Simulation summary

| Compound | Case | Functional | Remark | Result |
|---|---|---|---|---|
| clean 2×1-reconstructed Si(001) surface | band of the symmetric B-H stretch of BH2 bonded to Si and Sn (one mode per cell) at the reacting site after the step BH3(g) → BH2* + H* (at the two atoms of one dimer (bare Si and bare Sn)), lateral cell size 2.4 nm² | r²SCAN+rVV10 | the product may have lower forms | mean length of the bonds involved in the stretch 1.200 angstrom; bond-projected interatomic force constant in Cartesian coordinates 20.8 eV/Å² |
| non-crystalline Ga2O3 | O atom (bonded to 3 Ga; 2.99 Å from the defect) at an O vacancy holding two H (charge 0; as two H on metals; the missing O was bonded to 3 Ga; nearest metals Ga at 1.8 Å, Ga at 1.9 Å, Ga at 2.0 Å, Ga at 2.8 Å and Ga at 3.2 Å) | DFT-r2SCAN | such values missed their lab check; a learned potential made the glass | ¹⁷O C_Q 5.53 MHz; electric field gradient asymmetry parameter 0.15 |